Simulation summary

LiGa2 (space group P6222) by r²SCAN, from the optical spectrum => ω_p,intra 5.66 eV
K₇WMo₇O₂₄ (space group R3m, No. 160) by r²SCAN, from the optical spectrum => ω_p,intra 4.83 eV
Hf5BN4 (space group I4/m) by r²SCAN, from the optical spectrum => ω_p,intra 6.19 eV
Ga₆N₅ (space group P3m1, No. 156) by r²SCAN, from the optical spectrum => ω_p,intra 3.56 eV
Bi₇Te (space group Pnnm, No. 58), wavelength: 633, thickness: 10 by r²SCAN+rVV10, from the optical spectrum => ω_p,intra 1.33 eV
Ca₂YS₃ (space group P3̄m1, No. 164) by r²SCAN, from the optical spectrum => ω_p,intra 3.42 eV
Sn₄As₃ (space group R3̄m, No. 166) by r²SCAN, from the optical spectrum => ω_p,intra 4.98 eV
Sr7Bi2F10 (space group I4/mmm) by r²SCAN, from the optical spectrum => ω_p,intra 3.41 eV
Mg₂Ti₅N₇ (space group C2/m, No. 12) by r²SCAN, from the optical spectrum => ω_p,intra 3.91 eV
Ba₂Nb₂O₅ (space group P4/mmm, No. 123) by r²SCAN, from the optical spectrum => ω_p,intra 4.19 eV
Na₅As₃ (space group P4/mmm, No. 123) by r²SCAN, from the optical spectrum => ω_p,intra 5.57 eV
SrCu₂Se₆ (space group Pnnm, No. 58) by r²SCAN+rVV10, from the optical spectrum => ω_p,intra 2.61 eV
Ca2Th4P5 (space group P-3m1), wavelength: 555, thickness: 200 by PBEsol, from the optical spectrum => ω_p,intra 3.05 eV
ordered CuSe₀.₇₅S₀.₂₅ (space group P6₃/mmc, No. 194), wavelength: 1064, thickness: 10 by r²SCAN+rVV10, from the optical spectrum => ω_p,intra 3.03 eV
C₁₇H₅₀Br (space group P1, No. 1) by r²SCAN, from the optical spectrum => ω_p,intra 0.96 eV
BaZnSbP (space group P4/nmm, No. 129) by r²SCAN, from the optical spectrum => ω_p,intra 4.54 eV
K₂Au₂Zn (space group I4/mmm, No. 139) by r²SCAN, from the optical spectrum => ω_p,intra 5.37 eV
SrLaNiO₄ (space group I4mm, No. 107), wavelength: 555, thickness: 200 by r²SCAN, from the optical spectrum => ω_p,intra 1.54 eV
Ba2SnSbO6 (space group P4/mmm) by r²SCAN+rVV10, from the optical spectrum => ω_p,intra 2.04 eV
Ca2Al3Si5 (space group Pm) by r²SCAN, from the optical spectrum => ω_p,intra 3.63 eV
Na₅Ca₃Pd (space group P6̄2m, No. 189) by r²SCAN, from the optical spectrum => ω_p,intra 3.74 eV
Pd₂Ga (space group Pnma, No. 62) by r²SCAN, from the optical spectrum => ω_p,intra 4.83 eV
SrCuAsH (space group P4/nmm, No. 129) by r²SCAN+rVV10, from the optical spectrum => ω_p,intra 3.68 eV
LiMg₄Pd₄GeSb₃ (space group R3m, No. 160), wavelength: 633, thickness: 10 by PBEsol, from the optical spectrum => ω_p,intra 4.82 eV
Cu₄ZnGa₄Al₃ (space group P4̄3m, No. 215) by r²SCAN, from the optical spectrum => ω_p,intra 7.93 eV
Ca₈FeGe (space group P4/nmm, No. 129), wavelength: 555, thickness: 10 by r²SCAN, from the optical spectrum => ω_p,intra 1.37 eV
L12 ZrIr3 (space group Pm-3m) by r²SCAN, from the optical spectrum => ω_p,intra 6.25 eV
Ca₃LaIr (space group P4/mmm, No. 123) by r²SCAN, from the optical spectrum => ω_p,intra 3.07 eV
Al10Si2P7 (space group I-4m2) by r²SCAN, from the optical spectrum => ω_p,intra 2.10 eV
La₂Sc₃S₆ (space group C2/m, No. 12) by r²SCAN, from the optical spectrum => ω_p,intra 3.87 eV
LuSc₆Se₈ (space group Fm3̄m, No. 225) by r²SCAN, from the optical spectrum => ω_p,intra 4.23 eV
Rb₄K₄Pt (space group I4/m, No. 87) by r²SCAN, from the optical spectrum => ω_p,intra 2.64 eV